formula & space group & case & method & remark & result \\
\hline
alpha-aluminum(III) oxide & R$\bar{3}$c & Ge substituting for Al (GeAl), charge -3, Ge relaxed off the site, no free-carrier scattering, 1e20 defects/cm³, averaged over directions & HSE06 (partly with r2SCAN force constants) + T-matrix and Boltzmann transport & the same calculation in r2SCAN missed its lab check on dopants that give free carriers; the defect's scattering is probably a little low; may not be converged in the phonon mesh & lattice thermal conductivity (LTC) at T = 200 K 32.1 W/m·K; lattice thermal conductivity (LTC) at T = 400 K 17.1 W/m·K; lattice thermal conductivity (LTC) at T = 600 K 12.4 W/m·K \\
NH$_{3}$-mediated Ge–O bond scission in the GeO$_{2}$ model cluster Ge(OH)$_{3}$-OGe(OH)$_{3}$ in water & - & 3 further explicit waters, etchant at 1 mol/L, an alternative to the lowest path found, associative path & ωB97M-V/SMD//B3LYP-D4 & this method missed its lab check & free energy of activation ΔG$_{act}$ (25 °C, max. rise from reactants or any prior minimum) 68.5 kJ mol⁻¹ \\
Al & Fm-3m & free-standing 1.98 nm diameter [110] nanowire, 55 atoms per repeat & PBEsol on rescaled r2SCAN geometries & - & DOS at E$_{F}$ 0.491 states/(eV atom) \\
reaction RuI$_{2}$(CO)$_{2}$(g) + e⁻ → RuI$_{2}$(CO)⁺(g) + CO(g) + 2e⁻ & - & - & r2SCAN-D4//ωB97X-D3(BJ) & not checked against measurements; a ground state's spin is unsure & thermodynamic threshold (T = 0 K) 10.53 eV \\
a-SiO$_{2}$ (4.1 OH/nm²) & - & reaction OH* + BuPO3H2 → O2P(OH)Bu* + H2O (BuPO3H2 = butylphosphonic acid), 1.45 nm² cell & r2SCAN+rVV10 & one patch of a glass that a learned potential made; the slab has a lower form & d$_{TS}$(H–O) of the bond formed in the reaction 1.00 Å; d$_{TS}$(Si–O) of the bond formed in the reaction 1.71 Å; d$_{TS}$(O–H) of the bond cleaved in the reaction 1.57 Å; d$_{TS}$(Si–O) of the bond cleaved in the reaction 2.00 Å; lower bound on the magnitude of the imaginary vibrational frequency at the transition state 81 cm^-1; zero-point energy of the transition state less that of the separated reactants 0.10 eV \\
underdense amorphous InGaZnO$_{4}$ of density 4.75 g/cm³ & - & O atom (bonded to 1 In and 3 Zn; 3.67 Å from the defect) at an O vacancy holding one H (charge +1; as H on metal; the missing O was bonded to 2 Ga and 1 Zn; nearest metals Zn at 2.0 Å, Ga at 2.5 Å, Ga at 3.3 Å, In at 3.6 Å and In at 3.7 Å) & LAK on r2SCAN geometries & such values missed their lab check; a learned potential made the glass; includes a lasting rearrangement of the glass & ¹⁷O quadrupole coupling constant (C_Q) -2.91 MHz \\
gas-phase dissociative electron attachment e⁻ + Sn(CH2tBu)Cl3 → SnCl3⁻ + CH2tBu & - & - & B2GP-PLYP-D3(BJ)//ωB97X-D3(BJ) & not checked against measurements & thermodynamic threshold (T = 0 K) -1.23 eV \\
Ni3Ti-type TiPd$_{3}$ & - & r2SCAN structure & r2SCAN + Boltzmann transport with a constant mean free path & this method missed its lab check & ordinary low-field Hall coefficient R$_{H}$ for B ∥ a at 295 K (negative for electrons) 1.82 ×10⁻¹⁰ m³/C; 295 K low-field ordinary Hall coefficient (B along c, electrons negative, holes positive) 15.9 ×10⁻¹⁰ m³/C; directional mean of the ordinary Hall coefficient for ω$_{cτ}$ ≪ 1 at 295 K (R$_{H}$ < 0 for electrons) 6.52 ×10⁻¹⁰ m³/C \\
MoF$_{6}$* decomposition to MoF$_{5}$* + F* over Mo/N-terminated β-Mo$_{2}$N(001) & - & - & rev-vdW-DF2 & the barrier may be too low, as DFT didn't follow the whole path & r(Mo···F) of the scissile bond in the transition structure 2.68 Å; abs(ν$_{imag}$) at the TS, rigid slab 120 cm^-1; net QTAIM charge on the adsorbate in the transition state -1.60 e; ZPE correction to E$_{a}$,fwd -0.01 eV \\
Nb$_{2}$Be$_{17}$ intermetallic & R$\bar{3}$m & r2SCAN structure & r2SCAN + Boltzmann transport with a constant mean free path & this method missed its lab check & ordinary low-field Hall coefficient R$_{H}$ for B ∥ a at 295 K (negative for electrons) 4.11 ×10⁻¹⁰ m³/C; 295 K low-field ordinary Hall coefficient (B along c, electrons negative, holes positive) 0.694 ×10⁻¹⁰ m³/C; directional mean of the ordinary Hall coefficient for ω$_{cτ}$ ≪ 1 at 295 K (R$_{H}$ < 0 for electrons) 2.97 ×10⁻¹⁰ m³/C \\
the gas-phase reaction Ti(OMe)4(NH2Me) → Ti(OMe)4 + MeNH2 & - & - & a collision-limit estimate on PBE0-D3(BJ) & not checked against measurements; at the collision or kT/h limit & upper bound on log10(k∞/s⁻¹) at 200 °C 13.0; upper bound on log10(k∞/s⁻¹) at 300 °C 13.1 \\
polar orthorhombic (Pca21) ZrO2 with La on 3.12% of the cation sites and Ta on 3.12% of the cation sites & - & stress-free, one quasi-random Zr30LaTaO64 cell, single domain, axis 1 the long one and 3 along the polarization as counted from fluorite & r2SCAN+rVV10 & not checked against measurements & d33 piezoelectric coefficient -3.1 pm/V; d31 piezoelectric coefficient -3.4 pm/V; d32 piezoelectric coefficient -2.7 pm/V; d15 piezoelectric coefficient -3.1 pm/V; d24 piezoelectric coefficient 9.0 pm/V; effective d33,f of a film clamped by its substrate, along c -5.08 pm/V \\